First-principles data

crystal & case & theory & remark & result \\
\hline
free-standing (100) slab of nonpolar orthorhombic (Pbcn) Hf0.5Zr0.5O2 with 4 cation layers & indexed on a 4.9 × 5.7 × 5.2 Å cell, Hf and Zr in alternate planes, bare & r²SCAN on r²SCAN+rVV10 geometries & not checked against measurements; it may have no barrier to the lower form; only metastable & surface energy (mean of both faces) 2.03 J/m²; energy relative to the bulk monoclinic (P21/c) phase 1047.9 meV per cation; magnitude of the difference between its faces' vacuum levels 0.00 eV \\
T-phase (P42/nmc) HfO2 (112) film with 8 layers of metal ions and vacuum on both sides & indexed on a 3.6 × 3.6 × 5.2 Å cell, with 3 × (O replaced by 2 F) on each face per 36 Å² cell & PBEsol on r²SCAN+rVV10 geometries & not checked against measurements; it may have no barrier to the lower form; only metastable & surface energy (mean of both faces, relative to the crystal and free HF and H2O at 0 K) -0.91 J/m²; energy relative to the bulk monoclinic (P21/c) phase and free HF and H2O at 0 K -124.3 meV per cation; magnitude of the difference between its faces' vacuum levels 0.04 eV \\